Calculated properties

Compound & Symmetry & Method & Remark & Mixing energy relative to Mo$_2$S$_2$SeTe and Zr$_2$S$_2$SeTe in the Cm structure [meV per atom] \\
\hline
Zr3MoS4Se2Te2 & P1 & MS0 & doubtful: it includes the strain energy of another functional's geometry & 56.43 \\